First-principles data

At the r2SCAN level, BiCuS (bismuth copper sulfide) [P1, No. 1] (remark: +0.00 eV and +0.03 eV on other faces) shows a DFT-r2SCAN adsorption energy of atomic hydrogen of 0.29 eV. According to r2SCAN, a (0001)-oriented surface of Ir2Sn2Sb (iridium tin antimonide) [P63/mmc, No. 194] (slab: large) has a DFT-r2SCAN adsorption energy of atomic hydrogen of -0.08 eV, a DFT-r2SCAN adsorption energy of atomic sulfur of -0.60 eV and an E_ads(H) − E_ads(S) (r2SCAN) of 0.52 eV. At the r2SCAN level, a (0001)-oriented surface of WNi6Sb (tungsten nickel antimonide) [P-3m1, No. 164] (slab: large) shows a DFT-r2SCAN adsorption energy of atomic hydrogen of -0.46 eV, a DFT-r2SCAN adsorption energy of atomic chlorine of -1.00 eV and an E_ads(H) − E_ads(Cl) (r2SCAN) of 0.54 eV. According to r2SCAN, the Pd3AsS5 (001) surface [P212121, No. 19] has a DFT-r2SCAN adsorption energy of atomic hydrogen of -0.14 eV. At the r2SCAN level, a (31-1)-oriented surface of Ni6Pt intermetallic [C2/m, No. 12] shows a DFT-r2SCAN adsorption energy of atomic hydrogen of -0.52 eV, a DFT-r2SCAN adsorption energy of atomic oxygen of -0.01 eV and an E_ads(H) − E_ads(O) (r2SCAN) of -0.51 eV. At the r2SCAN level, a (001)-oriented surface of Y3Pd12Bi intermetallic [P4/mmm, No. 123] shows a DFT-r2SCAN adsorption energy of atomic hydrogen of -0.71 eV, a r²SCAN adsorption energy of CO of -2.04 eV and a r2SCAN adsorption energy of H relative to that of CO of 1.33 eV. According to r2SCAN, a (0001)-oriented surface of TiTa3S6 (titanium tantalum sulfide) [P6322, No. 182] (slab: large) has a DFT-r2SCAN adsorption energy of atomic hydrogen of -0.55 eV, a r²SCAN adsorption energy of OH of -2.40 eV and a r2SCAN adsorption energy of H relative to that of OH of 1.85 eV. According to r2SCAN, the (114) surface of ScPd2Al [I4/mmm] (slab: large) has a DFT-r2SCAN adsorption energy of atomic hydrogen of -0.54 eV, a r²SCAN adsorption energy of CO of -1.61 eV and a r2SCAN adsorption energy of H relative to that of CO of 1.06 eV. At the r2SCAN level, a (031)-oriented surface of CuAu3Al2 intermetallic [Pmc21, No. 26] shows a DFT-r2SCAN adsorption energy of atomic hydrogen of 0.01 eV, a r²SCAN adsorption energy of CO of -0.78 eV and a r2SCAN adsorption energy of H relative to that of CO of 0.79 eV. At the r2SCAN level, SrCu9Si4 (strontium copper silicide) [I4/mcm, No. 140] (slab: large) shows a DFT-r2SCAN adsorption energy of atomic hydrogen of -0.26 eV. At the r2SCAN level, a (100)-oriented surface of CoP (cobalt phosphide) [P21/c, No. 14] (slab: large) shows a DFT-r2SCAN adsorption energy of atomic hydrogen of -0.18 eV, a DFT-r2SCAN adsorption energy of atomic sulfur of -0.28 eV and an E_ads(H) − E_ads(S) (r2SCAN) of 0.10 eV. According to r2SCAN, the α-MnAs (10-10) surface (slab: large) has a DFT-r2SCAN adsorption energy of atomic hydrogen of -0.11 eV, a r²SCAN adsorption energy of CO of -0.66 eV and a r2SCAN adsorption energy of H relative to that of CO of 0.54 eV.